DFT results

r2SCAN predicts that tetragonal ScSiO3 (P4_12_12) has a calculated minimum vertical gap between the valence and conduction bands of 3.84 eV.